First-principles data

| Compound | System | Method | Remark | Al-H bond length of the adsorbed species [Å] |
|---|---|---|---|---|
| AlH(CH3) on Al-terminated Al3Ta(110) with 5.7 I atoms per nm² preadsorbed | 1.4 nm² cell | rev-vdW-DF2 | the layer rearranges into a higher form than its reference, and a lower one may exist; an adsorbed state may be short-lived | 1.89 |